| Formula | Symmetry | Theory | Volume per atom [Å³ per atom] |
|---|---|---|---|
| LiAuB2C2 | P-3m1 | PBE | 12 |